First-principles data

| crystal | case | method | remark | result |
|---|---|---|---|---|
| hydroxylated monoclinic HfO2(-111), with 2.3 terminal OH and 2.3 bridging OH per nm² | N atom (in C7H12HfNO; bonded to 2 C and Hf, and to Hf of the surface) of the adsorbed product of the step O-Hf(C5H5)(NMe2)2* + H2O → O-Hf(C5H5)(NMe2)(OH)* + HNMe2 (earlier: HfCp(NMe2)3 binds at O-H and loses NMe2 as HNMe2), coverage 0.76 per nm² | PBEsol ΔSCF on r2SCAN+rVV10 geometries | not checked against measurements; the product may have lower forms | N 1s core-level shift (CLS) from the N site with 2 C and one Hf as bonded neighbors in gas-phase Hf(C5H5)(NMe2)3 0.08 eV |
| amorphous SiO₂ with 4.1 OH groups/nm² | N atom (in a molecule with no bond to the surface; bonded to H and 2 C) of intact adsorbed pyrrole, coverage 0.69 per nm² | HSE06 ΔSCF on r2SCAN+rVV10 geometries | not checked against measurements; one small patch, and a learned potential made the glass; the surface is metastable, as it has a lower form | core-level N 1s binding-energy shift (relative to N bonded to H and 2 C in gaseous pyrrole) -0.11 eV |